Simulation summary

nickel platinum silicide (NiPt2Si4) (R-3m) was studied in r2SCAN, where its 11 component of the elastic stiffness tensor in Voigt notation equals 229 GPa, its 12 component of the elastic stiffness tensor in Voigt notation equals 169 GPa, its 13 component of the elastic stiffness tensor in Voigt notation equals 105 GPa, its 33 component of the elastic stiffness tensor in Voigt notation equals 372 GPa, its 44 component of the elastic stiffness tensor in Voigt notation equals 54.2 GPa and its 14 component of the elastic stiffness tensor in Voigt notation equals 15.8 GPa.

Within r2SCAN+rVV10, tin sulfide (SnS) (Amm2) is found to have a 44 component of the elastic stiffness tensor in Voigt notation of 13.3 GPa, a 55 component of the elastic stiffness tensor in Voigt notation of 31.8 GPa and a 66 component of the elastic stiffness tensor in Voigt notation of 11.7 GPa.